At the RPBE level, hexagonal La5Sb3 (P63/mcm, hexagonal) (remark: doubtful) shows an average DOS within approximately ±0.4 eV of the Fermi level of 1.072 states/eV per atom.
According to optB86b-vdW, monoclinic S3Se2Sn4Te3 (Pm, monoclinic) (-3.6% uniaxial strain parallel to [010]) has an average DOS within approximately ±0.4 eV of the Fermi level of 0.330 states/eV per atom.
At the DFT-PBEsol level, FePt2Ni (Cmmm) shows an average DOS within approximately ±0.4 eV of the Fermi level of 1.180 states/eV per atom and a max. atomic spin moment ms of 2.946 μ_B.
According to DFT (LDA), monoclinic Al2Ga4N3PSb2 (Pm, monoclinic) has an average DOS within approximately ±0.4 eV of the Fermi level of 0.224 states/eV per atom.
According to PBE+D3(BJ), monoclinic ordered NbS0.25Se1.75 (Pm, monoclinic) (remark: doubtful) has an average DOS within approximately ±0.4 eV of the Fermi level of 0.693 states/eV per atom.
According to RPBE, tetragonal Fe2IrPd (P4/mmm, tetragonal) (-0.8% isotropic strain within the (001) plane) (remark: doubtful: the average over energy may be far from the value at the Fermi level itself, and can even change the other way) has an average DOS within approximately ±0.4 eV of the Fermi level of 0.761 states/eV per atom.
According to WC, cubic Co9S8 (Fm-3m, cubic) has an average DOS within approximately ±0.4 eV of the Fermi level of 0.413 states/eV per atom.
At the DFT-PBEsol level, Si2CGe (P3m1) (+1.5% uniaxial strain along [1-100]) shows an average DOS within approximately ±0.4 eV of the Fermi level of 0.224 states/eV per atom, a total energy per atom referenced to zero strain of 1.182 meV/atom and a stress along the uniaxial loading direction (positive for tension) of 1.721 GPa.